First-principles data

Formula & System & Method & Remark & Enthalpy at 298 K relative to the separated reactants [kJ/mol] \\
\hline
the reactant complex of the gas-phase reaction Al(CH3CH(CH3)O)(CH3)2 + cyclo[OSiH2OSiH2] → Al(OSiH2OSiH2CH3)(CH3CH(CH3)O)(CH3) & singlet; second reactant: a molecular model of a siloxane ring of two Si; surface modeled: silica & PW6B95-D3(BJ)//ωB97X-D3(BJ) & not checked against measurements & -79.6 \\
post-reaction complex for the gas-phase ligand metathesis NbF$_5$ + Al(CH$_3$)$_2$Cl → NbClF$_4$ + Al(CH$_3$)$_2$F & in the singlet electronic state & ωB97M-V//ωB97X-D3(BJ) & not checked against measurements & -130.1 \\
precursor complex for gas-phase conversion of Si(OCH$_3$)$_3$(CH$_2$CH$_2$CH$_3$) and Si(O)(OSiH$_3$)$_3$ into Si(OCH$_2$)(OCH$_3$)$_2$(CH$_2$CH$_2$CH$_3$) and Si(OH)(OSiH$_3$)$_3$ & doublet; second reactant: a molecular model of a non-bridging oxygen, which is an Si-O radical; surface modeled: silica & PBE0-D3(BJ)//ωB97X-D3(BJ) & not checked against measurements & -46.6 \\
the reactant complex of the gas-phase oxidative addition Ru(CO)3 + CH4 → RuH(CH3)(CO)3 & singlet & r²SCAN-D4//ωB97X-D3(BJ) & not checked against measurements & -53.3 \\
precursor complex for gas-phase conversion of HfCl$_4$ and SiF(OSiH$_3$)$_3$ into HfCl$_3$F and SiCl(OSiH$_3$)$_3$ & singlet; second reactant: a molecular model of a fluoride; surface modeled: silica & PW6B95-D3(BJ)//ωB97X-D3(BJ) & not checked against measurements & -50.9 \\
reactant complex of the gas-phase abstraction Ru(acac)2(CO)2 + H → Ru(CH3C(O)CHC(CH2)O)(acac)(CO)2 + H2 & doublet; acac: acetylacetonate & r²SCAN-D4//ωB97X-D3(BJ) & not checked against measurements & -1.8 \\
the reactant complex of the gas-phase protolysis Cu(acac)2 + HCOOH → Cu(HCOO)(acac) + Hacac & doublet; Hacac: acetylacetone (enol), acac: acetylacetonate & PW6B95-D3(BJ)//ωB97X-D3(BJ) & not checked against measurements & -48.5 \\
product complex for the gas-phase ligand-exchange reaction MoOF₄ + AlCl₃ → MoOClF₃ + AlCl₂F & singlet state & ωB97M-V//ωB97X-D3(BJ) (ωB97X-V for some structures) & not checked against measurements & -131.6 \\
reactant complex of the gas-phase abstraction Ni(tmeda)Cl2 + CH3 → Ni(CH3N(CH2)CH2CH2N(CH3)CH3)Cl2 + CH4 & doublet; tmeda: tetramethylethylenediamine & r²SCAN-D4//ωB97X-D3(BJ) & not checked against measurements; spin-contaminated & -80.0 \\
gas-phase complex formed between HF and cyclic OSiH$_2$OSiH$_2$ before they react to yield HOSiH$_2$OSiH$_2$F & singlet; second reactant: a molecular model of a siloxane ring of two Si; surface modeled: silica & PW6B95-D3(BJ)//ωB97X-D3(BJ) & not checked against measurements & -29.1 \\
pre-reaction complex for the gas-phase reaction Mo(CO)₅ + SiH₃OH → MoH(OSiH₃)(CO)₅ & singlet; second reactant: a molecular model of a lone silanol, in its smallest model; surface modeled: silica & r²SCAN-D4//ωB97X-D3(BJ) & not checked against measurements & -78.7 \\
intermediate of the gas-phase reaction SiCl(CH3)3 + Si(NH2)(OSiH3)3 → Si(CH3)3(NH2) + SiCl(OSiH3)3 & singlet, whose only reacting bonds are the old Si-N and the new Si-N; second reactant: a molecular model of an amino group on oxide; surface modeled: silicon oxynitride & r²SCAN-D4//ωB97X-D3(BJ) & not checked against measurements & 14.1 \\